- the reaction CH3C(CH2)CH3* → CH3C(CH)CH3* + H* on Ru(10-11): rev-vdW-DF2 (remark: this method missed its lab check) activation barrier relative to the adsorbed reactant 0.32 eV, ETS − E(gas-phase reactant) -1.27 eV
- C2H2* → CHC* + H* on Mo(110) precovered with 10.7 O/nm², supercell area of 1.12 nm²: r2SCAN+rVV10//rev-vdW-DF2 (remark: the same calculation in rev-vdW-DF2 missed its lab check on clean surfaces' barriers; the layer has a lower arrangement that the search missed; the layer rearranges into a higher form than its reference, and a lower one may exist) activation barrier relative to the adsorbed reactant 1.56 eV, ΔΔE_TS (covered − clean, each vs. gas phase) 1.17 eV